DFT results

## ordered GaAs₀.₂Sb₀.₈ (space group I-4m2, tetragonal), under biaxial strain of +2% in the (110) plane, other dimensions fixed
PBE results
strain energy per atom: 6.942 meV atom⁻¹
mean in-plane stress σ_∥ (positive = tensile): 1.972 GPa